DFT results

cluster of 4 Bi atoms on the bare GaN(10-10) surface, unreacted with the surface | rev-vdW-DF2 (remark: the same calculation in r2SCAN+rVV10 missed its lab check) | energy of the heaped or upright form less the flat-lying form 0.97 eV